Task: estimate the OFR2 result for a neutral H interstitial in Pd3Sn (I4/mmm) (32-atom cell, Pd-rich) (remark: doubtful: it includes the strain energy of another functional's geometry).
Answer: formation energy 0.37 eV

Task: estimate the r2SCAN result for CsRbAuP (Amm2, no. 38).
Answer: lattice constant a 6.574 Å, lattice constant b 10.67 Å and lattice constant c 7.619 Å

Q: What does vdW-DF2 give for O<sub>i</sub><sup>0</sup> in Y<sub>6</sub>In<sub>2</sub>CO (Fm-3m, no. 225) (30-atom simulation cell, with respect to the elemental phases) (remark: doubtful: it includes the strain energy of another functional's geometry)?
A: The formation energy is -4.36 eV.

Q: What does N12 give for Pb<sub>5</sub>SSe<sub>4</sub> (I4/m, no. 87)?
A: The mean electron effective mass is 0.14 electron masses.